Computed values

At the HSE06 level, an O vacancy–N complex near the amorphous Al2O3/bixbyite In2O3(001) interface (2.4 Å away from interface 1, within the bixbyite In2O3) (remark: one site in one model; a metastable level; the defect moves or rebonds away from this site; includes a wider rearrangement of the stack; an unsure charge correction; this method missed its lab check) shows an ε(+4/+3) relative to the valence band maximum of bixbyite In2O3 of 2.18 eV.